DFT results

r2SCAN meta-GGA run on potassium sesquioxide (K4(O2)3) in C2, No. 5 finished: density = 2.49 g/cm³, energy above competing phases = 1 meV/atom, cohesive energy = 3.08 eV/atom, states at Fermi level = 0.67 per eV per atom
r²SCAN+rVV10 run on Mg7Zn2As2Te6 in P-3m1, No. 164 finished: formation energy = -0.8 eV per atom
PET-MAD, on structures that it relaxed and DFT didn't run on K4SnO(311) in F-43m, No. 216 (remark: on the second side of (311), with the saddle 0.63 eV below the gas) finished: barrier to splitting gaseous NH3 by a learned potential, which relaxed the structures = 0.00 eV
r2SCAN meta-GGA run on palladium(II) selenide (PdSe) in P6_3/mmc, No. 194 finished: net magnetic moment = 0.0 μB per atom
RPBE run on MnFe14Ge in Cmmm, (001) surface finished: adsorption energy of H by RPBE = -0.59 eV, adsorption energy of CH3 by RPBE = 0.58 eV, adsorption energy of H less that of CH3 by RPBE = -1.17 eV
r2SCAN meta-GGA run on Np2P2H in Ibam, No. 72 finished: volume = 19 Å³ per atom
HSE06 hybrid DFT run on RbLiO in Cmce finished: theoretical band gap = 4.1 eV
r2SCAN meta-GGA run on NiZnAs(210) in P-42m, No. 111, no spin finished: surface energy = 0.8 J/m²
r2SCAN meta-GGA run on Ni26Pt5AuGe29Si2B in Pm, (011) surface, slab: large finished: adsorption energy of H2O by r2SCAN = -0.56 eV, adsorption energy of NH3 by r2SCAN = -1.33 eV, adsorption energy of H2O less that of NH3 by r2SCAN = 0.77 eV
r2SCAN meta-GGA run on Ca2TiO4(011) in Pbam, No. 55 finished: surface energy = 1.1 J/m²
HSE06 hybrid DFT run on NaAlSe2 in C2/c, No. 15 finished: theoretical band gap = 3.4 eV
r2SCAN meta-GGA run on Cu3Ti4TaO12 in P6_3/mcm, No. 193 finished: density = 5.53 g/cm³, energy above competing phases = 41 meV/atom, cohesive energy = 6.23 eV/atom